According to PBEsol, TaRh [P4/mmm] has a phonon-limited resistivity at 300 K of 12.6 μΩ cm.

According to r2SCAN, V2GaC [R3m] has a phonon-limited resistivity at 300 K of 19.5 μΩ cm.

According to PBEsol, W3Mo3Al2 [R32] has a phonon-limited resistivity at 300 K of 24.3 μΩ cm.

According to PBEsol, HfZrN2 [P6_3/mmc] has a phonon-limited resistivity at 300 K of 23.3 μΩ cm.

According to PBEsol, AuAg [Fd-3m] has a phonon-limited resistivity at 300 K of 2.6 μΩ cm.

At the r2SCAN level, YHfPt4Ga2 [P-6m2] shows a phonon-limited resistivity at 300 K of 22.4 μΩ cm.

According to PBEsol, Sc3InB4 [Pmmm] has a phonon-limited resistivity at 300 K of 18.4 μΩ cm.

According to PBEsol, SrHf2Pt2 [I4/mmm] has a phonon-limited resistivity at 300 K of 20.8 μΩ cm.

At the r2SCAN level, NbAl7 [P2/m] shows a phonon-limited resistivity at 300 K of 16.1 μΩ cm.

At the PBEsol level, Nb3C2 [R3m] (same cell size and shape as Zr3C2) shows a phonon-limited resistivity at 300 K of 50.6 μΩ cm.

According to r2SCAN, TiAl3-type TaPd3 has a phonon-limited resistivity at 300 K of 9.9 μΩ cm.

According to r2SCAN, CaLaAgCu [F-43m] has a phonon-limited resistivity at 300 K of 29.7 μΩ cm.

At the PBEsol level, RhAu2Zn3 [P4/mmm] shows a phonon-limited resistivity at 300 K of 8.5 μΩ cm.

At the r2SCAN level, V3Ru [Immm] shows a phonon-limited resistivity at 300 K of 9.9 μΩ cm.

At the PBEsol level, ScAlSi [I41md] (remark: doubtful) shows a phonon-limited resistivity at 300 K of 38.6 μΩ cm.

According to PBEsol, CuNi3Al4 [Cmmm] has a phonon-limited resistivity at 300 K of 6.5 μΩ cm.